{"compound": "Tl3AsSe3", "space_group": "R3m", "system": "neutral Se interstitial, 28-atom cell, from the pure elements", "method": "DFT-PBEsol", "defect formation enthalpy ΔH_f [eV]": 0.50}
{"compound": "Y2Pt3PdGa2", "space_group": "P3m1", "system": "neutral Pt vacancy (next to 3 Ga, 4 Pt and 4 Y), 32-atom cell, from the pure elements", "method": "DFT-r2SCAN", "defect formation enthalpy ΔH_f [eV]": 1.70}
{"compound": "HfNbTe4", "space_group": "P-3m1", "system": "neutral Hf-on-Nb antisite, 24-atom cell, from the pure elements", "method": "rVV10", "defect formation enthalpy ΔH_f [eV]": -1.14}
{"compound": "ScPtAu", "space_group": "I4mm", "system": "neutral Au vacancy, 27-atom cell, from the pure elements", "method": "DFT-HSE06", "remark": "doubtful: it includes the strain energy of another functional's geometry", "defect formation enthalpy ΔH_f [eV]": 1.43}
{"compound": "Mg2Zr2Ti", "space_group": "I4/mmm", "system": "neutral Zr interstitial, 65-atom cell, from the pure elements", "method": "DFT (LDA)", "remark": "doubtful: it includes the strain energy of another functional's geometry", "defect formation enthalpy ΔH_f [eV]": 2.25}
{"compound": "Ra2CuPoO6", "space_group": "Fm-3m", "system": "neutral Cu monovacancy, 40-atom cell, from the pure elements", "method": "mBEEF", "remark": "doubtful: it includes the strain energy of another functional's geometry", "defect formation enthalpy ΔH_f [eV]": 2.99}
{"compound": "Ni9Sn2Sb", "space_group": "I4/mmm", "system": "neutral Ni monovacancy (site 3 of 4), 48-atom cell, from the pure elements", "method": "DFT-r2SCAN", "defect formation enthalpy ΔH_f [eV]": 0.37}
{"compound": "Pb7S4Se3", "space_group": "C2/m", "system": "neutral Se-on-Pb antisite (site 4 of 4), 42-atom cell, from the pure elements", "method": "AM05", "remark": "doubtful: it includes the strain energy of another functional's geometry", "defect formation enthalpy ΔH_f [eV]": 2.22}